formula  case  method  vacuum work function [eV]
cerium trialuminide (CeAl<sub>3</sub>)  film with its surfaces parallel to the (111) planes, ca. 10 Å thick, outermost cerium exchanged for yttrium  PBEsol  3.95